Si: the Si(001) surface with 3 Ge and 2 H added, and 1 Si removed, structure 2296ab by PBEsol -> E_rel (start = 0) -0.34 eV